When hole carriers in KYSiS4 (P21, no. 4) is calculated with HSE06 with spin–orbit coupling, the Seebeck coefficient at 600 K and a carrier concentration of 1e+18 cm⁻³ is 732 uV/K, the Seebeck coefficient at 600 K and a carrier concentration of 1e+19 cm⁻³ is 534 uV/K, the Seebeck coefficient at 600 K and a carrier concentration of 1e+20 cm⁻³ is 336 uV/K and the Seebeck coefficient at 600 K and a carrier concentration of 1e+21 cm⁻³ is 145 uV/K.